First-principles data

Task: estimate the r2SCAN result for Ir substituted at the Ti position in non-crystalline TiSi (mean over sites) (remark: not checked against measurements; a learned potential made the glass).
Answer: substitutional energy with respect to bulk iridium and bulk titanium -0.02 eV

Task: estimate the ωB97M-V/SMD//B3LYP-D4 result for the aqueous cleavage of the Si-N bond of SiF-NH at a corner of the cage Si4(NH)6, whose other corners bear H (a cluster model of silicon nitride) by OH⁻ (3 further explicit waters, etchant at 1 mol/L, associative path) (remark: this method missed its lab check; the change with temperature is unreliable; ωB97M-V's Si-N barriers are far below those from measured etch rates).
Answer: ΔG‡ at 80 °C (maximum rise in G from the reactants or any prior minimum) 62.6 kJ/mol and lg(k/s⁻¹) per bond from Eyring theory at 80 °C and c(etchant) = 1 mol/L 3.6

Q: What does DD-PBE0 on HSE06 geometries give for interstitial N in bixbyite In2O3 in Ia-3 (charge +1, spin 1, about C1 symmetry, nucleus: In with 6 O at 2.09 to 2.36 Å and 1 N at 2.33 Å, 2.33 Å from the atom with the most spin) (remark: the isotropic part lacks core polarization)?
A: The isotropic hyperfine coupling constant a_iso for ¹¹⁵In is -30.0 MHz and the b(¹¹⁵In) (A∥ = a + 2b) is 3.71 MHz.

Q: What does r²SCAN+rVV10 give for single Pb atom on defective monolayer h-BN (free-standing, single B vacancy) (where it lands)?
A: The Bader charge on the Pb atom is 1.14 e, the Hirshfeld moment on Pb is 0.00 μ_B, the total magnetic moment is 1 μ_B and the minimum Pb–N separation is 2.19 angstrom.

Q: What does LAK on r²SCAN geometries give for a Zn atom (neighbours O at 1.88, 1.91, 1.95 and 2.32 Å; nearest metal Ga at 2.95 Å; 4.86 Å from the defect) at an O vacancy holding one H (charge 0; as H on metal; the missing O was bonded to 1 Ga and 3 Zn; nearest metals Ga at 1.8 Å, Zn at 2.0 Å, Zn at 2.0 Å, Zn at 2.6 Å and In at 3.3 Å) in amorphous In-Ga-Zn oxide (In:Ga:Zn = 1:3:6) (remark: a learned potential made the glass; this form is never the stable one in HSE06)?
A: The s contribution to the local spin moment in the PAW sphere is 0.002 electrons, the spin-up minus spin-down p occupancy of the atom's PAW sphere is 0.002 electrons and the d-projected spin population within the atomic PAW sphere is 0.000 electrons.

Task: estimate the ωB97M-V/C-PCM//B3LYP-D4 result for the reaction in water with reactants H3PO4 and Si(OH)3(SiH3) and products Si(OH)3(OP(O)(OH)2) and SiH4 (undissociated molecules at 1 mol/L in pure water, no explicit solvent) (remark: checked against only a few measurements).
Answer: Gibbs free energy of reaction at 25 °C -128.1 kJ/mol

Task: estimate the DLPNO-CCSD(T)/CBS//B3LYP-D4 plus ωB97M-V/SMD solvation with no outer waters result for the substitution of H2O in [AlCl(H2O)5]²⁺ by Cl⁻ to give [AlCl2(H2O)4]⁺ in water (remark: the same calculation in ωB97M-V/SMD missed its lab check; the method's mean absolute error on like measurements is 9.5 log units; a structure keeps a stray imaginary mode).
Answer: log₁₀ K_bind (25 °C) 7.1

Q: What does HSE06 (relaxed in HSE06) give for amorphous InGaZnO4 (quenching rate = 270 K/ps) with one O atom replaced by N (at an O site originally bonded to Ga at 1.88 Å, In at 2.08 Å, Zn at 2.28 Å, In at 2.36 Å) (remark: a learned potential made the glass; not checked against measurements, and a related check on crystals missed; one site in one model)?
A: The reaction energy for filling the oxygen vacancy with ½N2 (charge state 0 → -1, Fermi level at the CBM, negative if favorable) is 0.54 eV and the reaction energy for filling the oxygen vacancy with ½N2 (charge state +2 → -1, Fermi level at the CBM, negative if favorable) is -0.04 eV.